According to vdW-DF2, Al5As3P2 [R3m, #160] has a direction-averaged hole mass mh (harmonic mean) of 0.325 m_0.

According to r²SCAN, Al2InB3As6 [Cm] has a direction-averaged hole mass mh (harmonic mean) of 0.187 m_0.

According to rVV10+U, AgBiCrMoO8 [I-4, #82] has a direction-averaged hole mass mh (harmonic mean) of 5.091 m_0 and an energy relative to the composition-weighted average of AgBiCr2O8 and AgBiMo2O8 in their I-4 forms of -3.291 meV atom⁻¹.

At the GGA-PBE level, Ge8S3SeSn4Te8 [P3m1, #156] shows a direction-averaged hole mass mh (harmonic mean) of 0.163 m_0 and an energy relative to the composition-weighted average of SnGe2SeTe2 and SnGe2STe2 in their P3m1 forms of 0.231 meV atom⁻¹.

According to PBEsol+D3(BJ), a sheet of CdMgCl4 [C2/m] (2 layers) (remark: doubtful) has a direction-averaged hole mass mh (harmonic mean) of 1.832 m_0.

At the GGA-PBE level, GeO8SiSn2 [P3, #143] shows a direction-averaged hole mass mh (harmonic mean) of 3.457 m_0.

According to r²SCAN, AsCl6KRb2 [Fm-3m, #225] has a direction-averaged hole mass mh (harmonic mean) of 1.646 m_0.

According to GLLB-SC, a 2D slab of 2H-SSeW (2-layer-thick film) has a direction-averaged hole mass mh (harmonic mean) of 1.076 m_0.

At the LDA level, In2Ga2AlP2As3 [Cm] shows a direction-averaged hole mass mh (harmonic mean) of 0.111 m_0.

According to GLLB-SC, Pb3STe2 [I4/mmm, #139] has a direction-averaged hole mass mh (harmonic mean) of 0.155 m_0.

At the GGA-PBE level, La3O14YZr4 [R-3m, #166] (remark: doubtful) shows a direction-averaged hole mass mh (harmonic mean) of 0.831 m_0.

According to GGA-PBE, β-quartz germanium dioxide (remark: doubtful) has a direction-averaged hole mass mh (harmonic mean) of 3.636 m_0.

At the revPBE level, Cs2Te3 [Cmc21, #36] shows a direction-averaged hole mass mh (harmonic mean) of 1.134 m_0.

According to GGA-PBE, Ag8O3S [F-43m, #216] has a direction-averaged hole mass mh (harmonic mean) of 0.574 m_0 and a frequency of the highest optical mode at Γ in the computed cell of 534.4 cm⁻¹.

According to r²SCAN, GeO8Si2Sn [P1, #1] (remark: doubtful) has a direction-averaged hole mass mh (harmonic mean) of 5.744 m_0.

At the LDA level, Al2GaInSb4 [I-42m, #121] shows a direction-averaged hole mass mh (harmonic mean) of 0.104 m_0, a modulus of rigidity (Hill average) of 30.04 GPa, a VRH Young's modulus of 76.02 GPa, a frequency of the highest optical mode at Γ in the computed cell of 324.1 cm⁻¹, an energy relative to the composition-weighted average of InAlSb2 and GaAlSb2 in their P-4m2 forms of -0.983 meV atom⁻¹ and a Poisson's ratio (Voigt–Reuss–Hill average) of 0.266.

According to GGA-PBEsol, In3AlO6 [Cm] (remark: doubtful) has a direction-averaged hole mass mh (harmonic mean) of 3.506 m_0.

According to GGA-PBEsol, LiNa2Sb [P63mc, #186] has a direction-averaged hole mass mh (harmonic mean) of 0.260 m_0, a modulus of rigidity (Hill average) of 6.54 GPa, a VRH Young's modulus of 17.71 GPa, a frequency of the highest optical mode at Γ in the computed cell of 327.4 cm⁻¹, an energy relative to the composition-weighted average of Na3Sb and Li3Sb in their P63/mmc forms of 52.98 meV atom⁻¹ and a Poisson's ratio (Voigt–Reuss–Hill average) of 0.354.

According to GGA-PBE, Cd4Mg2SSe5 [P3m1, #156] has a direction-averaged hole mass mh (harmonic mean) of 0.345 m_0.

At the GGA-PBEsol level, Al2N7Sc4Y [C2/m, #12] shows a direction-averaged hole mass mh (harmonic mean) of 0.383 m_0.

At the r²SCAN level, GeHfO8Sn2 [I-4m2, #119] shows a direction-averaged hole mass mh (harmonic mean) of 1.687 m_0.

According to GGA-PBE, a 2D slab of Ge6PbS3Se5Sn has a direction-averaged hole mass mh (harmonic mean) of 0.392 m_0 and a mixing enthalpy ΔH_mix with respect to Sn2Ge6S3Se5 and Pb2Ge6S3Se5 in the same 2D structure of 0.018 meV atom⁻¹.

At the GGA-PBE level, BaHf2O6Sr [Cmmm, #65] (remark: doubtful) shows a direction-averaged hole mass mh (harmonic mean) of 1.348 m_0.

At the r²SCAN level, a 2D slab of tetradymite-type Bi2SeTe2 [R-3m, #166] (layer number N = 1) shows a direction-averaged hole mass mh (harmonic mean) of 0.341 m_0.

At the rev-vdW-DF2 level, PbSnO2Cl2 [Pc] shows a direction-averaged hole mass mh (harmonic mean) of 2.005 m_0.

According to rev-vdW-DF2, AlGa2In9Se12 [P31m, #157] has a direction-averaged hole mass mh (harmonic mean) of 0.123 m_0.

According to r2SCAN+rVV10, Ca2O6SnTi [R3, #146] (remark: doubtful) has a direction-averaged hole mass mh (harmonic mean) of 2.391 m_0.

At the PW91 level, SiTeS [I212121] shows a direction-averaged hole mass mh (harmonic mean) of 0.754 m_0, a modulus of rigidity (Hill average) of 13.60 GPa, a VRH Young's modulus of 32.78 GPa, a frequency of the highest optical mode at Γ in the computed cell of 484.4 cm⁻¹, an energy relative to the composition-weighted average of SiS2 and SiTe2 in their I-42d forms of 32.56 meV atom⁻¹ and a Poisson's ratio (Voigt–Reuss–Hill average) of 0.205.

According to PBE+D3(BJ), Al3In3S2Se4 [Cm, #8] has a direction-averaged hole mass mh (harmonic mean) of 0.369 m_0.

According to rev-vdW-DF2, ScFeCl6 [R3] (remark: doubtful) has a direction-averaged hole mass mh (harmonic mean) of 4.088 m_0.

At the r²SCAN level, AlAs2In [Cm, #8] shows a direction-averaged hole mass mh (harmonic mean) of 0.210 m_0.

According to PBE+rVV10L+U, MoO6W [P-1, #2] (remark: doubtful) has a direction-averaged hole mass mh (harmonic mean) of 3.972 m_0.